DFT results

According to PBEsol, the (110) surface plane of TaTiRu2 (P4/mmm, #123) (8.7 Å thick layer) has a mean distance to the closest neighbouring atom of 2.603 Å, a z_max − z_min of the slab's atomic positions of 6.688 Å and a smallest interatomic separation of 2.528 Å.
According to PBE, the (11-20) surface plane of BiPd (P6_3/mmc, #194) (6.5 Å thick layer) has a mean distance to the closest neighbouring atom of 2.803 Å, a z_max − z_min of the slab's atomic positions of 4.265 Å and a smallest interatomic separation of 2.768 Å.
At the PBE level, the (11-20) surface plane of GdEuO2 (R3m, #160) (7.7 Å thick layer) shows a mean distance to the closest neighbouring atom of 2.218 Å, a z_max − z_min of the slab's atomic positions of 6.034 Å and a smallest interatomic separation of 2.158 Å.
According to PBEsol, a 2D sheet of In3Sb3Se4S2Te3 has a mean distance to the closest neighbouring atom of 2.762 Å, a thickness between the outermost atoms of 6.630 Å, a lattice parameter a of 6.981 Å, a b of 11.98 Å, a mean nearest-neighbour (NN) distance of selenium for a coordination number of 3 of 2.789 Å and a mean nearest-neighbour (NN) distance of sulfur for a coordination number of 3 of 2.682 Å.
According to PBE, the (111) surface plane of bcc indium metal (5.5 Å thick layer) has a mean distance to the closest neighbouring atom of 3.190 Å, a z_max − z_min of the slab's atomic positions of 3.206 Å and a smallest interatomic separation of 3.112 Å.
According to PBEsol, the (010) surface plane of KY2AgO4 (C2/m, #12) (3.4 Å thick layer) has a mean distance to the closest neighbouring atom of 2.139 Å, a z_max − z_min of the slab's atomic positions of 3.289 Å and a smallest interatomic separation of 2.065 Å.
At the rev-vdW-DF2 level, a 2D sheet of 2H-tungsten(IV) telluride (thickness of 4 layers) shows a mean distance to the closest neighbouring atom of 2.736 Å, a thickness between the outermost atoms of 24.78 Å and an average interlayer spacing of 7.047 Å.
At the PBEsol level, the (10-10) surface of hcp Hf (P63/mmc) (11.0 Å film) shows a mean distance to the closest neighbouring atom of 3.063 Å, a z_max − z_min of the slab's atomic positions of 8.937 Å and a smallest interatomic separation of 3.056 Å.
According to PBE, the (100) surface plane of Ga3As2Bi (I-4m2, #119) (8.5 Å thick layer) has a mean distance to the closest neighbouring atom of 2.531 Å, a z_max − z_min of the slab's atomic positions of 7.010 Å and a smallest interatomic separation of 2.461 Å.
At the PBE level, a 2D sheet of Hf3SeS5 shows a mean distance to the closest neighbouring atom of 2.565 Å, a thickness between the outermost atoms of 3.066 Å, a lattice parameter a of 6.344 Å, a mean nearest-neighbour (NN) distance of sulfur for a coordination number of 3 of 2.551 Å and a mean nearest-neighbour (NN) distance of selenium for a coordination number of 3 of 2.690 Å.
According to LDA, the (100) surface plane of ordered NbAs0.5P0.5 (Imm2, #44) (6.7 Å thick layer) has a mean distance to the closest neighbouring atom of 2.452 Å, a z_max − z_min of the slab's atomic positions of 5.200 Å and a smallest interatomic separation of 2.354 Å.
At the PBE level, the (010) surface of HfTiSi2 (Pmc21) (10.3 Å film) shows a mean distance to the closest neighbouring atom of 2.520 Å, a z_max − z_min of the slab's atomic positions of 9.352 Å and a smallest interatomic separation of 2.393 Å.